- 4H-SiC, V_C-V_C pair, first defect on the hexagonal (h) and second on the cubic (k) C site, net magnetic moment 0 μB when the charge is +2 and 1 μB when it is +1: DD-r2SCAN generalised configuration coordinate offset ΔQ between the +2 and +1 charge states 1.52 amu^½ Å, ΔR_max between charge states +2 and +1 0.19 Å
- alpha-quartz SiO2 (space group P3221, no. 154), point defect Br_O, spin magnetic moments of 0 and 1 μB in charge states +1 and 0, respectively: HSE generalised configuration coordinate offset ΔQ between the +1 and 0 charge states 5.32 amu^½ Å, ΔR_max between charge states +1 and 0 0.89 Å
- monoclinic HfO2 (space group P21/c), P on O's site, on the O site with 3 Hf neighbours at a mean 2.08 Å, net spin 1 μB at charge 0 and 0 μB at charge -1: HISS (remark: one charge is never the lowest (negative U)) generalised configuration coordinate offset ΔQ between the 0 and -1 charge states 2.21 amu^½ Å, ΔR_max between charge states 0 and -1 0.16 Å
- Ge-I, Bi_Ge-V_Ge pair, spin magnetic moments of 1 and 2 μB in charge states 0 and -1, respectively: HSE (remark: the spin is unsure; depends on the cell's size) generalised configuration coordinate offset ΔQ between the 0 and -1 charge states 0.83 amu^½ Å, ΔR_max between charge states 0 and -1 0.03 Å
- α-Al2O3 (space group R-3c, no. 167), point defect Ga_Al, spin magnetic moments of 0 and 1 μB in charge states 0 and -1, respectively: HISS (remark: one charge is never the lowest (negative U)) generalised configuration coordinate offset ΔQ between the 0 and -1 charge states 2.46 amu^½ Å, ΔR_max between charge states 0 and -1 0.20 Å
- interstitial H near the interface of amorphous Hf0.5Zr0.5O2 on amorphous SiO2, 1.3 Å into the amorphous SiO2 from interface 1, bonded to 1 O at charge +1, bonded to 1 Si at charge -1: HSE (remark: one site in one model; its depth differs with its charge; this method missed its lab check; includes rebonding) mass-weighted structural difference between the equilibrium geometries in charge states +1 and -1 14.0 amu^½ Å
- InGaZnO4 (space group P2/m), interstitial H next to interstitial O, with its cations ordered, net spin 0 μB at charge +1 and 1 μB at charge 0, in a metastable form at charge +1: HISS (remark: one charge is never the lowest (negative U)) generalised configuration coordinate offset ΔQ between the +1 and 0 charge states 9.52 amu^½ Å, ΔR_max between charge states +1 and 0 1.30 Å
- zinc-blende SiGe (space group F-43m), Fe on Si's site, an ordered alloy, net spin 4 μB at charge 0 and 5 μB at charge -1: HISS (remark: the spin is unsure) generalised configuration coordinate offset ΔQ between the 0 and -1 charge states 1.34 amu^½ Å, ΔR_max between charge states 0 and -1 0.07 Å
- β-Si3N4, point defect Ge_N, N site with Si coordination number 3 and average bond distance 1.74 Å, supercell moment 1 μB for charge 0, 0 μB for charge -1, metastable atomic arrangement for charge 0: DD-r2SCAN (remark: one charge is never the lowest (negative U); it has rearranged away from the named sites) generalised configuration coordinate offset ΔQ between the 0 and -1 charge states 6.55 amu^½ Å, ΔR_max between charge states 0 and -1 0.72 Å
- wurtzite GaN (space group P63mc), interstitial Ir, net spin 0 μB at charge +1 and 1 μB at charge 0: r²SCAN generalised configuration coordinate offset ΔQ between the +1 and 0 charge states 8.87 amu^½ Å, ΔR_max between charge states +1 and 0 0.52 Å
- wurtzite AlN (space group P63mc), Cd on Al's site, net spin 2 μB at charge +1 and 1 μB at charge 0: r²SCAN generalised configuration coordinate offset ΔQ between the +1 and 0 charge states 0.87 amu^½ Å, ΔR_max between charge states +1 and 0 0.06 Å
- oxygen interstitial close to the amorphous HfO2/amorphous SiO2 interface, within the a-SiO2 film, 0.7 Å away from interface no. 2, (1 Hf, 1 Si)-coordinated at net charge 0, (2 Hf, 1 Si)-coordinated at net charge -2: HSE (remark: one site in one model; the defect moves or rebonds away from this site; its depth differs with its charge; this method missed its lab check; includes rebonding) mass-weighted structural difference between the equilibrium geometries in charge states 0 and -2 21.4 amu^½ Å
- A-type La2O3, point defect Y_La, spin magnetic moments of 1 and 0 μB in charge states +1 and 0, respectively: HSE generalised configuration coordinate offset ΔQ between the +1 and 0 charge states 4.53 amu^½ Å, ΔR_max between charge states +1 and 0 0.36 Å
- interstitial H near the interface of amorphous HfO2 on amorphous InGaZnO4, 5.8 Å into the amorphous InGaZnO4 from interface 1, bonded to 1 O at charge +1, bonded to 1 Ga + 1 In + 1 Zn at charge -1: HSE (remark: one site in one model; one charge is only metastable; the glass itself may hold the carrier; this method missed its lab check; includes rebonding) mass-weighted structural difference between the equilibrium geometries in charge states +1 and -1 15.5 amu^½ Å
- interstitial H near the interface of pseudomorphic Si0.5Ge0.5 on Si(001), 1.4 Å into the Si0.5Ge0.5 from interface 1, bonded to 1 Ge + 1 Si at charge +1, bonded to 1 Si at charge -1: HSE (remark: one site in one model; one charge is only metastable; this method missed its lab check; includes rebonding) mass-weighted structural difference between the equilibrium geometries in charge states 0 and -1 7.0 amu^½ Å
- monoclinic ZrO2, point defect Rh_Zr, spin magnetic moments of 2 and 1 μB in charge states +1 and 0, respectively: HISS generalised configuration coordinate offset ΔQ between the +1 and 0 charge states 2.47 amu^½ Å, ΔR_max between charge states +1 and 0 0.24 Å
- diamond cubic Si, V_Si-V_Si pair, spin magnetic moments of 1 and 0 μB in charge states +1 and 0, respectively: r²SCAN (remark: may be a broken-symmetry spin state) generalised configuration coordinate offset ΔQ between the +1 and 0 charge states 1.32 amu^½ Å, ΔR_max between charge states +1 and 0 0.08 Å
- interstitial O near the interface of amorphous HfO2 on amorphous In3GaZn2O8, 1.8 Å into the amorphous In3GaZn2O8 from interface 1, bonded to 1 Hf + 1 In + 1 O at charge +2, bonded to 2 Hf + 1 Zn at charge -2: HSE (remark: one site in one model; the glass itself may hold the carrier; its depth differs with its charge; this method missed its lab check; includes rebonding) mass-weighted structural difference between the equilibrium geometries in charge states 0 and -2 18.6 amu^½ Å
- cubic In2O3, V_O-H_i pair, N↑ − N↓ equivalent to 1 μB at q = +2 and 0 μB at q = +1, higher-lying local minimum at q = +1: HSE (remark: one charge is never the lowest (negative U); the pair isn't bound at some charges) generalised configuration coordinate offset ΔQ between the +2 and +1 charge states 3.06 amu^½ Å, ΔR_max between charge states +2 and +1 0.16 Å
- ZB GaAs, point defect Ti_Ga, spin magnetic moments of 1 and 2 μB in charge states 0 and -1, respectively: HISS generalised configuration coordinate offset ΔQ between the 0 and -1 charge states 1.38 amu^½ Å, ΔR_max between charge states 0 and -1 0.04 Å
- zinc-blende InP (space group F-43m), O on P's site, net spin 0 μB at charge +1 and 1 μB at charge 0: DD-r2SCAN generalised configuration coordinate offset ΔQ between the +1 and 0 charge states 1.35 amu^½ Å, ΔR_max between charge states +1 and 0 0.05 Å
- H interstitial near Si3N4 on both polar faces of GaN, N-face GaN(000-1)/a-Si3N4 interface 2, 1.8 Å inside the Si3N4, first shell of 1 N for defect charge +1 and 1 Si for -1: HSE (remark: one site in one model; a metastable level; the H stays a proton, with its electrons on the stack's own atoms; its depth differs with its charge; this method missed its lab check; includes rebonding) mass-weighted structural difference between the equilibrium geometries in charge states 0 and -1 10.3 amu^½ Å
- monoclinic Ga2O3, point defect V_Ga, Ga site with O coordination number 4 and average bond distance 1.84 Å, supercell moment 1 μB for charge -2, 0 μB for charge -3, metastable atomic arrangement for charge -3: HSE (remark: one charge is never the lowest (negative U); an unsure charge correction) generalised configuration coordinate offset ΔQ between the -2 and -3 charge states 2.45 amu^½ Å, ΔR_max between charge states -2 and -3 0.18 Å